Relaxed structures from a DFT study of the reaction MoCl4* → MoCl3* + Cl* (further dissociation; following MoCl5 → MoCl4* + Cl*; the grafted Mo is bonded to four Ir of the surface) on bare Ir(111)

They can include metastable forms and reference structures, such as a clean host or a free molecule. Learned potentials proposed many of the starting structures, and made any amorphous part.

A slab (Cl5Ir64Mo, net moment 1.1 μB), relaxed in r2SCAN+rVV10 with the first 32 atoms held:
70
Lattice="10.8437 0 0 -5.4218 9.3909 0 0 0 22.5" pbc="T T F"
Ir 0 1.565 6
Ir 2.711 1.565 6
Ir 5.422 1.565 6
Ir 8.133 1.565 6
Ir -1.355 3.913 6
Ir 1.355 3.913 6
Ir 4.066 3.913 6
Ir 6.777 3.913 6
Ir -2.711 6.261 6
Ir 0 6.261 6
Ir 2.711 6.261 6
Ir 5.422 6.261 6
Ir -4.066 8.608 6
Ir -1.355 8.608 6
Ir 1.355 8.608 6
Ir 4.066 8.608 6
Ir 1.355 0.783 8.213
Ir 4.066 0.783 8.213
Ir 6.777 0.783 8.213
Ir 9.488 0.783 8.213
Ir 0 3.13 8.213
Ir 2.711 3.13 8.213
Ir 5.422 3.13 8.213
Ir 8.133 3.13 8.213
Ir -1.356 5.478 8.213
Ir 1.355 5.478 8.213
Ir 4.066 5.478 8.213
Ir 6.777 5.478 8.213
Ir -2.711 7.826 8.213
Ir 0 7.826 8.213
Ir 2.711 7.826 8.213
Ir 5.422 7.826 8.213
Ir -0.003 0.011 10.375
Ir 2.708 0.01 10.379
Ir 6.756 2.339 10.412
Ir -1.356 2.361 10.391
Ir 1.364 2.352 10.409
Ir 4.062 2.352 10.378
Ir -2.691 4.692 10.408
Ir -0.004 4.701 10.429
Ir 2.694 4.696 10.401
Ir 5.411 4.697 10.379
Ir 1.354 7.024 10.44
Ir 4.049 7.032 10.399
Ir 6.775 7.042 10.369
Ir -1.355 7.062 10.421
Ir -0.001 9.388 10.377
Ir 2.707 9.386 10.377
Ir 0.001 1.534 12.548
Ir 4.097 3.925 12.545
Ir 2.679 1.578 12.575
Ir 5.465 1.594 12.59
Ir 8.131 1.551 12.553
Ir -1.398 3.895 12.643
Ir 6.771 3.929 12.557
Ir -2.749 6.271 12.55
Ir 2.753 6.29 12.646
Ir 5.447 6.266 12.551
Ir -4.098 8.591 12.551
Ir -1.377 8.601 12.559
Ir 1.394 8.639 12.55
Ir 4.076 8.628 12.558
Ir 1.389 3.869 12.703
Ir -0.019 6.323 12.67
Cl 4.061 0.783 14.491
Mo 0.936 4.607 14.837
Cl -1.274 3.621 15.067
Cl 2.912 6.02 15.069
Cl -0.25 6.685 15.05
Cl 1.765 3.169 16.401

A slab (Cl5Ir64Mo, net moment 1.1 μB), relaxed in r2SCAN+rVV10 with the first 32 atoms held:
70
Lattice="10.8437 0 0 -5.4218 9.3909 0 0 0 22.5" pbc="T T F"
Ir 0 1.565 6
Ir 2.711 1.565 6
Ir 5.422 1.565 6
Ir 8.133 1.565 6
Ir -1.355 3.913 6
Ir 1.355 3.913 6
Ir 4.066 3.913 6
Ir 6.777 3.913 6
Ir -2.711 6.261 6
Ir 0 6.261 6
Ir 2.711 6.261 6
Ir 5.422 6.261 6
Ir -4.066 8.608 6
Ir -1.355 8.608 6
Ir 1.355 8.608 6
Ir 4.066 8.608 6
Ir 1.355 0.783 8.213
Ir 4.066 0.783 8.213
Ir 6.777 0.783 8.213
Ir 9.488 0.783 8.213
Ir 0 3.13 8.213
Ir 2.711 3.13 8.213
Ir 5.422 3.13 8.213
Ir 8.133 3.13 8.213
Ir -1.356 5.478 8.213
Ir 1.355 5.478 8.213
Ir 4.066 5.478 8.213
Ir 6.777 5.478 8.213
Ir -2.711 7.826 8.213
Ir 0 7.826 8.213
Ir 2.711 7.826 8.213
Ir 5.422 7.826 8.213
Ir -0.007 0.018 10.421
Ir 6.777 2.344 10.376
Ir 9.486 2.344 10.378
Ir 1.354 2.357 10.38
Ir 4.065 2.359 10.374
Ir -2.697 4.686 10.412
Ir 0 4.701 10.377
Ir 2.694 4.7 10.41
Ir 5.416 4.708 10.392
Ir -1.349 7.044 10.38
Ir 1.368 7.043 10.401
Ir 4.067 7.047 10.43
Ir 6.752 7.041 10.406
Ir -2.714 9.39 10.369
Ir 0.01 9.38 10.399
Ir 2.707 9.372 10.44
Ir 8.094 1.596 12.549
Ir 4.065 3.881 12.548
Ir -0.031 6.274 12.544
Ir 2.744 1.548 12.552
Ir 0.022 1.558 12.559
Ir 5.413 1.583 12.557
Ir -1.401 3.941 12.587
Ir 1.387 3.922 12.579
Ir 6.778 3.9 12.553
Ir 5.464 6.242 12.644
Ir -2.706 6.274 12.556
Ir -4.028 8.619 12.551
Ir -1.379 8.613 12.551
Ir 1.316 8.637 12.647
Ir 2.677 6.218 12.705
Ir 4.087 8.669 12.669
Cl 0.011 3.132 14.492
Mo 3.132 6.95 14.841
Cl 4.317 9.028 15.047
Cl 5.342 5.964 15.068
Cl 1.146 8.348 15.065
Cl 2.302 5.505 16.396

A slab (Cl5Ir64Mo, net moment 1 μB), relaxed in r2SCAN+rVV10 with the first 32 atoms held:
70
Lattice="10.8437 0 0 -5.4218 9.3909 0 0 0 22.5" pbc="T T F"
Ir 0 1.565 6
Ir 2.711 1.565 6
Ir 5.422 1.565 6
Ir 8.133 1.565 6
Ir -1.356 3.913 6
Ir 1.356 3.913 6
Ir 4.066 3.913 6
Ir 6.777 3.913 6
Ir -2.711 6.261 6
Ir 0 6.261 6
Ir 2.711 6.261 6
Ir 5.422 6.261 6
Ir -4.066 8.608 6
Ir -1.356 8.608 6
Ir 1.356 8.608 6
Ir 4.066 8.608 6
Ir 1.356 0.783 8.214
Ir 4.066 0.783 8.214
Ir 6.777 0.783 8.214
Ir 9.488 0.783 8.214
Ir 0 3.13 8.214
Ir 2.711 3.13 8.214
Ir 5.422 3.13 8.214
Ir 8.133 3.13 8.214
Ir -1.356 5.478 8.214
Ir 1.356 5.478 8.214
Ir 4.066 5.478 8.214
Ir 6.777 5.478 8.214
Ir -2.711 7.826 8.214
Ir 0 7.826 8.214
Ir 2.711 7.826 8.214
Ir 5.422 7.826 8.214
Ir 2.689 0.009 10.434
Ir 5.415 0.002 10.376
Ir -1.349 2.336 10.381
Ir 4.045 2.34 10.4
Ir 6.783 2.344 10.376
Ir 1.345 2.358 10.432
Ir -2.707 4.69 10.378
Ir 0.002 4.692 10.377
Ir 2.706 4.692 10.384
Ir 5.419 4.697 10.37
Ir -1.34 7.035 10.41
Ir 1.358 7.045 10.381
Ir 6.769 7.049 10.382
Ir 4.05 7.053 10.447
Ir 2.719 9.39 10.395
Ir 5.42 9.385 10.43
Ir 8.113 1.591 12.55
Ir 4.117 3.912 12.548
Ir -2.706 6.232 12.545
Ir 1.333 8.639 12.546
Ir 2.763 1.578 12.644
Ir 5.442 1.566 12.557
Ir -1.391 3.903 12.554
Ir 1.351 3.911 12.562
Ir 6.78 3.912 12.561
Ir 5.435 6.22 12.551
Ir -0.038 6.285 12.587
Ir 2.74 6.263 12.583
Ir -1.321 8.603 12.553
Ir -0.025 1.619 12.702
Ir -4.021 8.557 12.66
Ir 4.033 8.59 12.656
Cl 1.362 5.47 14.5
Mo 0.365 0.817 14.832
Cl -3.859 8.133 15.042
Cl 2.589 1.808 15.063
Cl 3.814 8.814 15.074
Cl -0.43 2.283 16.386

A slab (Cl5Ir64Mo, net moment 1 μB), relaxed in r2SCAN+rVV10 with the first 32 atoms held:
70
Lattice="10.8437 0 0 -5.4218 9.3909 0 0 0 22.5" pbc="T T F"
Ir 0 1.565 6
Ir 2.711 1.565 6
Ir 5.422 1.565 6
Ir 8.133 1.565 6
Ir -1.355 3.913 6
Ir 1.355 3.913 6
Ir 4.066 3.913 6
Ir 6.777 3.913 6
Ir -2.711 6.261 6
Ir 0 6.261 6
Ir 2.711 6.261 6
Ir 5.422 6.261 6
Ir -4.066 8.608 6
Ir -1.355 8.608 6
Ir 1.355 8.608 6
Ir 4.066 8.608 6
Ir 1.355 0.783 8.213
Ir 4.066 0.783 8.213
Ir 6.777 0.783 8.213
Ir 9.488 0.783 8.213
Ir 0 3.13 8.213
Ir 2.711 3.13 8.213
Ir 5.422 3.13 8.213
Ir 8.133 3.13 8.213
Ir -1.356 5.478 8.213
Ir 1.355 5.478 8.213
Ir 4.066 5.478 8.213
Ir 6.777 5.478 8.213
Ir -2.711 7.826 8.213
Ir 0 7.826 8.213
Ir 2.711 7.826 8.213
Ir 5.422 7.826 8.213
Ir 2.709 0.001 10.37
Ir 10.827 0.009 10.446
Ir 9.488 2.346 10.381
Ir 1.356 2.353 10.384
Ir 4.062 2.369 10.4
Ir 6.772 2.351 10.375
Ir -2.697 4.686 10.41
Ir 0.004 4.696 10.377
Ir 2.697 4.7 10.432
Ir 5.402 4.709 10.433
Ir -1.349 7.042 10.378
Ir 1.369 7.043 10.38
Ir 4.071 7.048 10.43
Ir 6.767 7.046 10.381
Ir 0.007 9.387 10.375
Ir 2.716 9.384 10.395
Ir 2.737 1.521 12.547
Ir 8.096 1.569 12.546
Ir -2.684 6.271 12.545
Ir 1.324 8.613 12.549
Ir 0.012 1.538 12.583
Ir 5.431 1.548 12.556
Ir -1.396 3.935 12.587
Ir 1.355 3.917 12.561
Ir 4.082 3.862 12.645
Ir 6.799 3.885 12.553
Ir -0.009 6.296 12.554
Ir -4.025 8.618 12.55
Ir -1.353 8.606 12.56
Ir 5.489 6.248 12.661
Ir 2.652 6.256 12.701
Ir 4.066 8.647 12.653
Cl 0.012 3.126 14.5
Mo 3.543 6.303 14.832
Cl 5.937 6.306 15.044
Cl 3.79 3.883 15.063
Cl 3.766 8.711 15.072
Cl 1.877 6.269 16.389

A slab (Cl5Ir64Mo, net moment 0.7 μB), relaxed in r2SCAN+rVV10 with the first 32 atoms held:
70
Lattice="10.8437 0 0 -5.4218 9.3909 0 0 0 22.5" pbc="T T F"
Ir 0 1.565 6
Ir 2.711 1.565 6
Ir 5.422 1.565 6
Ir 8.133 1.565 6
Ir -1.355 3.913 6
Ir 1.355 3.913 6
Ir 4.066 3.913 6
Ir 6.777 3.913 6
Ir -2.711 6.261 6
Ir 0 6.261 6
Ir 2.711 6.261 6
Ir 5.422 6.261 6
Ir -4.066 8.608 6
Ir -1.355 8.608 6
Ir 1.355 8.608 6
Ir 4.066 8.608 6
Ir 1.355 0.783 8.213
Ir 4.066 0.783 8.213
Ir 6.777 0.783 8.213
Ir 9.488 0.783 8.213
Ir 0 3.13 8.213
Ir 2.711 3.13 8.213
Ir 5.422 3.13 8.213
Ir 8.133 3.13 8.213
Ir -1.356 5.478 8.213
Ir 1.355 5.478 8.213
Ir 4.066 5.478 8.213
Ir 6.777 5.478 8.213
Ir -2.711 7.826 8.213
Ir 0 7.826 8.213
Ir 2.711 7.826 8.213
Ir 5.422 7.826 8.213
Ir 9.488 2.346 10.375
Ir 1.356 2.354 10.382
Ir 4.065 2.37 10.395
Ir 6.772 2.358 10.377
Ir -2.697 4.713 10.444
Ir 0.002 4.696 10.376
Ir 2.697 4.704 10.442
Ir 5.404 4.709 10.406
Ir -1.355 7.041 10.384
Ir 1.363 7.047 10.379
Ir 4.063 7.049 10.415
Ir 6.765 7.047 10.381
Ir -2.715 9.387 10.374
Ir -0.022 9.374 10.408
Ir 2.717 9.38 10.396
Ir 0.005 0.003 10.468
Ir 2.729 1.558 12.538
Ir 8.096 1.565 12.541
Ir 0.001 1.553 12.576
Ir 5.44 1.554 12.554
Ir -1.391 3.923 12.584
Ir 1.359 3.92 12.575
Ir 4.071 3.862 12.626
Ir 6.789 3.887 12.561
Ir -2.71 6.228 12.59
Ir 0.022 6.275 12.555
Ir -4.062 8.621 12.572
Ir -1.312 8.629 12.588
Ir 1.341 8.608 12.554
Ir 2.628 6.244 12.704
Ir 5.489 6.223 12.688
Ir 4.046 8.653 12.663
Cl 0.01 3.116 14.515
Cl -2.674 7.857 14.516
Mo 4.136 6.399 14.619
Cl 4.012 3.989 14.994
Cl 4.005 8.745 15.042
Cl 4.627 6.309 16.907

A slab (Cl5Ir64Mo, net moment 0.6 μB), relaxed in r2SCAN+rVV10 with the first 32 atoms held:
70
Lattice="10.8437 0 0 -5.4218 9.3909 0 0 0 22.5" pbc="T T F"
Ir 0 1.565 6
Ir 2.711 1.565 6
Ir 5.422 1.565 6
Ir 8.133 1.565 6
Ir -1.355 3.913 6
Ir 1.355 3.913 6
Ir 4.066 3.913 6
Ir 6.777 3.913 6
Ir -2.711 6.261 6
Ir 0 6.261 6
Ir 2.711 6.261 6
Ir 5.422 6.261 6
Ir -4.066 8.608 6
Ir -1.355 8.608 6
Ir 1.355 8.608 6
Ir 4.066 8.608 6
Ir 1.355 0.783 8.213
Ir 4.066 0.783 8.213
Ir 6.777 0.783 8.213
Ir 9.488 0.783 8.213
Ir 0 3.13 8.213
Ir 2.711 3.13 8.213
Ir 5.422 3.13 8.213
Ir 8.133 3.13 8.213
Ir -1.356 5.478 8.213
Ir 1.355 5.478 8.213
Ir 4.066 5.478 8.213
Ir 6.777 5.478 8.213
Ir -2.711 7.826 8.213
Ir 0 7.826 8.213
Ir 2.711 7.826 8.213
Ir 5.422 7.826 8.213
Ir 10.832 0.015 10.429
Ir 9.488 2.344 10.375
Ir 1.357 2.355 10.379
Ir 4.065 2.369 10.396
Ir 6.773 2.355 10.376
Ir -2.696 4.684 10.405
Ir 0.001 4.723 10.411
Ir 2.701 4.699 10.442
Ir 5.406 4.71 10.402
Ir -1.36 7.042 10.383
Ir 1.364 7.045 10.384
Ir 4.069 7.048 10.412
Ir 6.765 7.049 10.373
Ir -2.694 9.375 10.406
Ir 0.001 9.388 10.375
Ir 2.698 9.369 10.436
Ir 2.724 1.536 12.547
Ir 5.431 1.577 12.545
Ir 8.1 1.575 12.548
Ir 0.011 1.544 12.566
Ir -1.403 3.928 12.582
Ir 1.366 3.903 12.576
Ir 4.084 3.865 12.628
Ir 6.795 3.906 12.557
Ir -2.747 6.249 12.558
Ir -0.012 6.255 12.577
Ir -4.044 8.598 12.553
Ir -1.395 8.626 12.586
Ir 1.361 8.633 12.575
Ir 2.645 6.23 12.69
Ir 5.503 6.236 12.692
Ir 4.081 8.652 12.666
Cl 0.025 3.108 14.504
Cl -0.045 7.84 14.512
Mo 3.957 6.406 14.619
Cl 4.137 4.002 15.004
Cl 4.141 8.747 15.05
Cl 3.227 6.314 16.84

A slab (Cl5Ir64Mo, net moment 0.4 μB), relaxed in r2SCAN+rVV10 with the first 32 atoms held:
70
Lattice="10.8437 0 0 -5.4218 9.3909 0 0 0 22.5" pbc="T T F"
Ir 0 1.565 6
Ir 2.711 1.565 6
Ir 5.422 1.565 6
Ir 8.133 1.565 6
Ir -1.355 3.913 6
Ir 1.355 3.913 6
Ir 4.066 3.913 6
Ir 6.777 3.913 6
Ir -2.711 6.261 6
Ir 0 6.261 6
Ir 2.711 6.261 6
Ir 5.422 6.261 6
Ir -4.066 8.608 6
Ir -1.355 8.608 6
Ir 1.355 8.608 6
Ir 4.066 8.608 6
Ir 1.355 0.783 8.213
Ir 4.066 0.783 8.213
Ir 6.777 0.783 8.213
Ir 9.488 0.783 8.213
Ir 0 3.13 8.213
Ir 2.711 3.13 8.213
Ir 5.422 3.13 8.213
Ir 8.133 3.13 8.213
Ir -1.356 5.478 8.213
Ir 1.355 5.478 8.213
Ir 4.066 5.478 8.213
Ir 6.777 5.478 8.213
Ir -2.711 7.826 8.213
Ir 0 7.826 8.213
Ir 2.711 7.826 8.213
Ir 5.422 7.826 8.213
Ir -0.009 0.017 10.417
Ir 2.701 0.022 10.404
Ir 1.355 2.349 10.399
Ir 6.78 2.342 10.376
Ir 9.487 2.345 10.374
Ir 4.063 2.353 10.373
Ir -2.697 4.689 10.401
Ir 0.005 4.698 10.37
Ir 2.698 4.695 10.427
Ir 5.391 4.701 10.428
Ir -1.352 7.046 10.371
Ir 1.373 7.049 10.406
Ir 4.068 7.042 10.415
Ir 6.756 7.046 10.401
Ir 0.015 9.383 10.394
Ir 2.718 9.372 10.412
Ir 5.449 1.563 12.53
Ir 6.791 3.906 12.545
Ir -2.703 6.269 12.547
Ir -0.034 6.279 12.549
Ir -1.375 8.591 12.546
Ir -0.002 1.538 12.588
Ir 2.743 1.533 12.603
Ir 8.114 1.582 12.551
Ir -1.404 3.94 12.582
Ir 4.077 3.881 12.594
Ir 1.338 3.952 12.559
Ir 5.462 6.242 12.646
Ir -4.049 8.618 12.555
Ir 1.314 8.624 12.624
Ir 2.64 6.216 12.722
Ir 4.086 8.696 12.725
Cl -0.043 3.138 14.503
Cl 3.496 2.683 14.638
Mo 3.509 7.399 14.626
Cl 5.511 6.168 15.027
Cl 1.392 8.553 14.991
Cl 3.55 7.643 16.958

A slab (Cl5Ir64Mo, net moment 0.4 μB), relaxed in r2SCAN+rVV10 with the first 32 atoms held:
70
Lattice="10.8437 0 0 -5.4218 9.3909 0 0 0 22.5" pbc="T T F"
Ir 0 1.565 6
Ir 2.711 1.565 6
Ir 5.422 1.565 6
Ir 8.133 1.565 6
Ir -1.356 3.913 6
Ir 1.356 3.913 6
Ir 4.066 3.913 6
Ir 6.777 3.913 6
Ir -2.711 6.261 6
Ir 0 6.261 6
Ir 2.711 6.261 6
Ir 5.422 6.261 6
Ir -4.066 8.608 6
Ir -1.356 8.608 6
Ir 1.356 8.608 6
Ir 4.066 8.608 6
Ir 1.356 0.783 8.214
Ir 4.066 0.783 8.214
Ir 6.777 0.783 8.214
Ir 9.488 0.783 8.214
Ir 0 3.13 8.214
Ir 2.711 3.13 8.214
Ir 5.422 3.13 8.214
Ir 8.133 3.13 8.214
Ir -1.356 5.478 8.214
Ir 1.356 5.478 8.214
Ir 4.066 5.478 8.214
Ir 6.777 5.478 8.214
Ir -2.711 7.826 8.214
Ir 0 7.826 8.214
Ir 2.711 7.826 8.214
Ir 5.422 7.826 8.214
Ir -0.006 0.013 10.429
Ir 9.466 2.335 10.413
Ir 1.357 2.356 10.381
Ir 4.081 2.357 10.424
Ir 6.768 2.357 10.38
Ir -2.695 4.686 10.405
Ir 0.004 4.697 10.373
Ir 2.699 4.706 10.444
Ir 5.405 4.711 10.404
Ir -1.357 7.039 10.38
Ir 4.07 7.047 10.411
Ir 6.766 7.048 10.373
Ir 1.361 7.068 10.414
Ir -2.714 9.386 10.372
Ir 0.001 9.388 10.377
Ir 2.719 9.379 10.407
Ir 2.721 1.521 12.547
Ir 6.8 3.937 12.549
Ir 0.022 1.539 12.572
Ir 5.39 1.56 12.571
Ir 8.132 1.582 12.566
Ir -1.391 3.947 12.585
Ir 1.358 3.912 12.571
Ir 4.079 3.872 12.628
Ir -2.713 6.266 12.566
Ir -0.021 6.283 12.563
Ir -4.033 8.593 12.551
Ir -1.384 8.584 12.553
Ir 1.333 8.568 12.576
Ir 4.091 8.629 12.642
Ir 2.613 6.234 12.73
Ir 5.517 6.234 12.712
Cl 6.726 0.839 14.498
Cl 0.025 3.115 14.503
Mo 4.007 6.319 14.621
Cl 4.129 3.929 15.005
Cl 4.224 8.668 15.022
Cl 3.525 6.281 16.914
